DFT results

GGA-PBEsol run on Sc6Pd3LiAg2 intermetallic in Immm, orthorhombic finished: longitudinal speed of sound in a polycrystal = 4.828 km/s, transverse speed of sound in a polycrystal = 2.384 km/s, elastic Debye temperature = 302.8 K
GGA-PBEsol run on MnFe2Pt intermetallic in R-3m, rhombohedral (remark: not the ground state) finished: longitudinal speed of sound in a polycrystal = 4.858 km/s, transverse speed of sound in a polycrystal = 2.478 km/s, elastic Debye temperature = 352.3 K